Computed values

optB86b-vdW predicts that TlInS2 (space group I222) (remark: doubtful: the cell and its end members may not have kept one structure) has a formation energy referenced to the I4/mcm phases of TlS and InS of 1.028 meV/atom.